DFT results

With MACE-MPA-0 (machine-learned potential), we obtain for a (10-10) slab of BaSb2Th (R-3m) (9.3 Å thick layer) (remark: doubtful: the cells may differ in a second way, such as a distortion that only some of them made, so their differences needn't come from the stated change) a surface energy σ of 0.95 J/m2.